First-principles data

DFT (r2SCAN) predicts that Ti substituting for Co at the Σ3 (112)[1-10] symmetric tilt grain boundary in fluorite CoSi2 (one solute atom per 1.04 nm²) (remark: not checked against measurements) has a segregation energy from its most stable form, off the lattice sites beside an empty Co site, in bulk CoSi2 (negative if bound) (most stable site) of -0.50 eV.